DFT results

Formula  Space group  Functional  Shear modulus G [GPa]  Young's modulus [GPa]
monoclinic CrPoBr  P21/m  r2SCAN+rVV10  14  37
cubic MnFe2  Fd-3m  r²SCAN  74  184
rhombohedral ZnAlSbSe  R3m  r2SCAN+rVV10  30  77
tetragonal Ti4CrGa3  I4/mcm  r²SCAN  77  191
rhombohedral Bi3HfIr4O14  R-3m  r²SCAN  97  254
Cu2MnAl-type Ti2MnAl  -  r²SCAN  72  182
triclinic Ca3TiO4  P-1  r2SCAN+U  79  197
rhombohedral In4Sn3O12  R3  r²SCAN  60  163